{"compound": "Sr₂AsBr", "space_group": "I4₁/amd", "method": "PBEsol", "average electron effective mass [m_e]": 0.36}
{"compound": "Zr2Nb2C3", "space_group": "R-3m", "method": "PBEsol", "remark": "without LO-TO splitting", "maximum zone-center phonon frequency (no LO-TO splitting) [cm^-1]": 655}
{"compound": "Sn₂AuCo₃", "space_group": "P3̄m1", "method": "r2SCAN", "a-axis lattice constant [Å]": 4.350, "cell length c [Å]": 5.402, "volumetric mass density [g/cm³]": 11.47, "average nearest-neighbor distance ⟨d_NN⟩ [Å]": 2.620, "min. internuclear distance [Å]": 2.580}
{"compound": "Zn₂Cd₂KAs₃", "space_group": "R3̄m", "system": "(112̄0) face, 10.5 Å thick", "method": "HSE06", "EA [eV]": 3.48}
{"compound": "PtHf₄S₁₀", "space_group": "C2/m", "system": "ultrathin sheet, 2-layer slab", "method": "r2SCAN+D3(BJ)", "average electron effective mass [m_e]": 0.71}
{"compound": "Bi₂ZnF₈", "space_group": "C2/m", "system": "(010) face, 11.0 Å thick", "method": "r2SCAN+D3(BJ)", "VBM depth below vacuum [eV]": 7.80}
{"compound": "Fe₂EuBaO₅", "space_group": "P4/mmm", "system": "neutral Fe vacancy, 36 atoms per supercell", "method": "r2SCAN", "remark": "not the ground state", "density of electronic states g(E) within roughly 0.4 eV on either side of the Fermi level [states/eV per atom]": 0.304, "DOS spin polarization near E_F [%]": 27.28, "cell spin magnetic moment [μ_B]": 55.97, "largest on-site spin moment [μ_B]": 6.259}
{"compound": "Ni₄CoFe", "space_group": "Pmm2", "system": "(110) face, 6.0 Å thick", "method": "r2SCAN", "average nearest-neighbor distance ⟨d_NN⟩ [Å]": 2.431, "z_max − z_min of the slab's atomic positions [Å]": 4.090, "min. internuclear distance [Å]": 2.410}
{"compound": "tetragonal CdCu₂GeSe₄", "system": "Zn replacing Cu, substituted fraction x = 1/8", "method": "r2SCAN", "substitution energy [eV]": -0.09}
{"compound": "Pu₂O₂S", "space_group": "P3̄m1", "method": "HSE06", "net magnetization [μB/atom]": 2.00}
{"compound": "MoN", "space_group": "P6₃/mmc", "system": "As replacing Mo (site 1 of 2), substituted fraction x = 1/16", "method": "PBEsol+DMFT", "maximum PM-phase persistent d-shell moment [μ_B]": 0.121, "maximum instantaneous local moment of a d shell [μ_B]": 1.672}
{"compound": "SnPbSTe", "space_group": "P2₁/m", "system": "(110) face, 11.0 Å thick", "method": "r2SCAN+rVV10", "EA [eV]": 3.44}
{"compound": "SbGaS₂Te", "space_group": "Cc", "system": "(010) face, 18.6 Å thick", "method": "HISS", "theoretical E_g (direct) [eV]": 1.872}
{"compound": "FeRuZrSc", "space_group": "F4̄3m", "system": "(110) face, 11.1 Å thick", "method": "HSE06", "density of electronic states g(E) within roughly 0.2 eV on either side of the Fermi level [states/eV per atom]": 0.396, "DOS spin polarization near E_F [%]": -3.39, "largest on-site spin moment [μ_B]": 2.791}
{"compound": "ReNb₃Se₈", "system": "W replacing Nb (site 3 of 3) in a sheet, substituted fraction x = 1/9", "method": "r2SCAN", "remark": "doubtful", "work function φ [eV]": 5.47}
{"compound": "ZrSc₃O", "space_group": "Pm3̄m", "system": "neutral Sc vacancy, 40 atoms per supercell", "method": "LDA", "density of electronic states g(E) within roughly 0.4 eV on either side of the Fermi level [states/eV per atom]": 1.304}